DFT results

crystal & symmetry & system & method & remark & result \\
\hline
AgCu$_{7}$ & P4/mmm, tetragonal & - & HSE06 & - & lowest optical phonon at the zone centre (negative if imaginary) 63.46 cm⁻¹ \\
Ba2RuInO6 & Fm-3m & +1% biaxial strain in the (111) plane & SevenNet-0 (machine-learned potential) & not the ground state & lowest optical phonon at the zone centre (negative if imaginary) -56.97 cm⁻¹ \\
Ga$_{2}$AlP$_{3}$ & I$\bar{4}$m2, tetragonal & at 4.5 GPa & PBEsol & - & lowest optical phonon at the zone centre (negative if imaginary) 88.57 cm⁻¹; mean lattice thermal conductivity at 300 K 48.37 W/(m K); lattice thermal conductivity across the c axis at 300 K 51.87 W/(m K); mean lattice thermal conductivity at 300 K with a single isotope of each element 49.66 W/(m K) \\
MnCoSe$_{2}$ & P$\bar{4}$m2, tetragonal & - & r2SCAN+rVV10 & doubtful: it relaxed to a cell whose proportions differ from the given one's by over 8% & lowest optical phonon at the zone centre (negative if imaginary) -591.1 cm⁻¹ \\